Calculated properties

WRh3 (P63/mmc), -1% biaxial strain in the (0001) plane | GGA-PBE | density of states within about 0.2 eV of the Fermi energy 0.781 states/eV per atom | strain-induced change in total energy 5.178 meV atom⁻¹ | average in-plane stress (tensile positive) -5.687 GPa
W2CdZnO6 (R32), -1.5% isotropic strain within the (0001) plane | GGA-PBEsol | density of states within about 0.2 eV of the Fermi energy 0.417 states/eV per atom | strain-induced change in total energy 3.795 meV atom⁻¹ | average in-plane stress (tensile positive) -3.438 GPa
Si4GeC3 (P-43m), under uniaxial strain of +1% in the [111] direction, other dimensions fixed | GGA-PBEsol (remark: doubtful) | density of states within about 0.2 eV of the Fermi energy 0.112 states/eV per atom
GaZrSrSb (Amm2), +1% [100] uniaxial strain | GGA-PBE | density of states within about 0.2 eV of the Fermi energy 0.652 states/eV per atom | Fermi-surface average of vF 3.436 10⁵ m/s | σ (uniaxial, tension positive) 0.332 GPa
CsCl-type RuTa | r²SCAN | density of states within about 0.2 eV of the Fermi energy 1.470 states/eV per atom | Fermi-surface average of vF 3.475 10⁵ m/s
Sr (Im-3m) | r²SCAN | density of states within about 0.2 eV of the Fermi energy 1.618 states/eV per atom | Fermi-surface average of vF 2.966 10⁵ m/s | polycrystalline shear modulus in the Voigt-Reuss-Hill approximation 4.16 GPa | polycrystalline Young's modulus (Hill) 11.04 GPa | C11 11.46 GPa | C12 10.30 GPa [experimental value: Sr (fcc, Fm-3m): Young's modulus 15.7 GPa (300 K, annealed); Sr (α (A1), Fm-3m): shear modulus 6.03 GPa (298 K)]
CuSbF2Br2 (P4mm) | PBE+D3 | density of states within about 0.2 eV of the Fermi energy 0.114 states/eV per atom
Zr2Hf3B4N (R3m) | vdW-DF | density of states within about 0.2 eV of the Fermi energy 0.362 states/eV per atom